compound, system, method, remark, result
rutile GeO2, "complex of a silicon dopant on a germanium site and an oxygen vacancy (SiGe–VO), q = +1, S = 1/2, approximately C_2v symmetry", r2SCAN on HSE06 geometries, this charge is never the stable one, combined contribution of all germanium atoms to the net spin magnetisation 0.52 electrons; combined contribution of all oxygen atoms to the net spin magnetisation 0.46 electrons; combined contribution of all silicon atoms to the net spin magnetisation 0.03 electrons
Ge, "antimony–vacancy pair (E center) (SbGe–VGe), lattice parameters fixed at measured values, defect charge -2, total spin 1/2, approximate point group Cs", PBEsol on HSE06 geometries, probably depends on the cell's size, combined contribution of all germanium atoms to the net spin magnetisation 0.99 electrons; combined contribution of all antimony atoms to the net spin magnetisation 0.01 electrons